Simulation summary

Sb on Ni's site in amorphous Zr61Ni39, mean over sites / RPBE on r2SCAN geometries (remark: not checked against measurements; a learned potential made the glass; some hops end in hardly any well; only 2 sites gave a value; sites were chosen for an easy hop of the host's atom) / activation barrier for a jump into an adjacent vacant Ni site 0.14 eV
substitutional Mo on the Ni site in amorphous Ni$_{50}$Ta$_{50}$, site average / DFT (r2SCAN) (remark: not checked against measurements; a learned potential made the glass; only 1 site gave a value; sites were chosen for an easy hop of the host's atom) / activation barrier for a jump into an adjacent vacant Ni site 2.22 eV